lone nickel adatom on suspended monolayer 1H-MoSe$_2$ with one oxygen dopant replacing an Se atom of the upper face, adsorption from the upper side, 81 sheet atoms per supercell by HSE06+rVV10 on r2SCAN+rVV10 geometries → HOMO level, with the atom-side vacuum level as zero -5.48 eV, lowest unoccupied eigenvalue aligned to the electrostatic vacuum potential on the atom's side -3.84 eV
one W atom on free-standing monolayer 1H-MoSe2 with O in place of one Se of the upper face, where it lands from above, in a periodic sheet of 81 atoms by HSE06+rVV10 on r2SCAN+rVV10 geometries → HOMO level, with the atom-side vacuum level as zero -4.95 eV, lowest unoccupied eigenvalue aligned to the electrostatic vacuum potential on the atom's side -4.02 eV